Simulation summary

orthorhombic BiAl2SbO8(010) surface in Cmmm, thickness t = 9.8 Å by TASK -> ionization energy 7.9 eV
tetragonal ZnSe(100) surface in P42/mnm, thickness t = 10.3 Å by DFT (PBEsol) -> ionization energy 5.8 eV; vs experiment: ZnSe (phase not stated): ionisation energy 6.82 eV (photothreshold)
monoclinic AgBO2(100) surface in C2/c, thickness t = 8.7 Å by TASK -> ionization energy 6.1 eV
orthorhombic Pb2CaTe3(010) surface in Immm, thickness t = 16.0 Å by HSE06 hybrid DFT -> ionization energy 4.8 eV